complex of one oxygen vacancy and 2 hydrogen atoms near the a-HfO2/a-In2O3 interface, 0.6 Å into the amorphous In2O3 from interface 1 / HISS (remark: one site in one model; a metastable level in HSE06; the passivant doesn't stay bonded at the defect; the same calculation in HSE06 missed its lab check) / defect level (+3/+2) above E_V of a-In2O3 1.77 eV